carbon (Fd-3m, #227), Si-vacancy pair (Si_C–V_C), total magnetic moment 1 μB for q = -1 and 0 μB for q = -2 | HSE06 hybrid DFT | configuration coordinate displacement ΔQ for the -1/-2 transition 0.26 amu^½ Å | largest atomic displacement between the -1 and -2 charge states 0.04 Å
wurtzite AlN (P63mc), O on N's site, net spin 1 μB at charge 0 and 0 μB at charge -1 | r2SCAN meta-GGA (remark: one charge is never the lowest (negative U)) | configuration coordinate displacement ΔQ for the 0/-1 transition 3.89 amu^½ Å | largest atomic displacement between the 0 and -1 charge states 0.75 Å